Simulation summary

B₁₅Co₅₅Mo₁₃P₁₇ glass by r2SCAN meta-GGA (remark: a learned potential made the glass) => mass density 8.032 g/cm³, mean coordination number 11.4, average nearest-neighbor bond length 2.446 angstrom, energy of formation from the elements -0.106 eV atom⁻¹
amorphous Zn₀.₇₆Sn₀.₂₄O₁.₂₄ by r2SCAN+rVV10 (remark: a learned potential made the glass) => mass density 5.996 g/cm³, modulus of elasticity in tension 106 GPa, average coordination number of the cations 4.63, average nearest-neighbor bond length 2.013 angstrom, energy of formation from the elements -1.62 eV atom⁻¹